Calculated properties

We ran r2SCAN on FrLuS2 [P63/mmc] and found that its formation enthalpy is -2.06 eV/atom.
When Ge8Se2TeS5 [Cm, no. 8] is calculated with PBEsol, the Te–neighbour distance averaged over the 6 closest atoms is 2.832 Å and the S–neighbour distance averaged over the 6 closest atoms is 2.785 Å.
When a (001)-oriented surface of Ag2Cu3Al [P2/m, no. 10] (13.1 Å thick film) is calculated with SCAN+rVV10 (remark: doubtful: it includes the strain energy of another functional's geometry), the E_surf is 1.43 J m-2.
When a (100)-oriented surface of In8Sn3 [C2/m, no. 12] (15.3 Å thick film) is calculated with PBEsol, the work function Φ is 4.00 eV.
We ran PBEsol on W substituting for Pd in delta-Pd2Al3 [P-3m1] (1 in 18) and found that its ΔE_sub is 3.64 eV.
When a (100)-oriented surface of CdHg2S3 [Cmc21, no. 36] (6.2 Å thick film) is calculated with PBEsol, the E_surf is 0.23 J m-2.
We ran r2SCAN on a neutral Zr_Ga center in ZrCuGa [F-43m, no. 216] (48-site supercell) and found that its density of states N(E) averaged over approximately EF ± 0.4 eV is 0.274 states/eV per atom.
When a Gd_Ta center (site 2 of 2) in 4Hb-tantalum disulphide (doped with 25% gadolinium) is calculated with HSEsol, the maximum site-projected spin moment is 7.006 μB.
We ran HSE12s on a (001)-oriented surface of Ti5CN4 [I4/mmm, no. 139] (10.6 Å thick film) and found that its work function Φ is 2.49 eV.
We ran HSE06 on YLuO3 [Pnma, no. 62] and found that its onset of the high-absorption region (α ≥ 10/μm) is 6.957 eV, its optical reflectance for 589 nm light is 11.62 %, its 589 nm refractive index is 2.034, its 589 nm extinction coefficient is 0.000, its 193 nm refractive index is 2.603 and its 193 nm extinction coefficient is 0.017.
When a (100)-oriented surface of Tl2HSBr [P21/m, no. 11] (12.0 Å thick film) is calculated with LDA, the valence band maximum below the vacuum level is 5.15 eV.
We ran r2SCAN on a Mg_Ti center in trititanium aluminide (Ti3Al) [P63/mmc, no. 194] (1 out of 18) and found that its a-axis length is 5.769 Å, its lattice parameter c is 4.646 Å, its average of the 12 shortest interatomic distances from the doping site is 2.900 Å and its volumetric strain based on volume per atom is 0.858 %.
We ran r2SCAN on a (010)-oriented surface of Hf3Ti2C5 [Immm, no. 71] (9.0 Å thick film) and found that its work function Φ is 4.11 eV.
We ran r2SCAN on a neutral La interstitial in Mg4La3 [I4/mmm] (35-atom cell, La-rich) and found that its defect formation energy is 1.21 eV.
We ran HISS on a (101)-oriented surface of BaMn2Ge2 [I4/mmm, no. 139] (3.8 Å thick film) and found that its density of states N(E) averaged over approximately EF ± 0.2 eV is 0.178 states/eV per atom, its spin polarization near the Fermi level is 100 % and its maximum site-projected spin moment is 4.136 μB.
We ran PBEsol on a (11-20)-oriented surface of Ca2LuSbO6 [R-3, no. 148] (5.7 Å thick film) and found that its CBM depth below vacuum is 3.66 eV.